Computed values

CaInN [P4/nmm, #129] | r²SCAN+rVV10, for the best-conducting or the mean polarisation | ħω_p of the lowest plasmon (most conductive polarisation or polarisation average): 11.26 eV
NaMgPd2Sb2 [P-4m2] | r²SCAN, for the best-conducting or the mean polarisation | ħω_p of the lowest plasmon (most conductive polarisation or polarisation average): 2.46 eV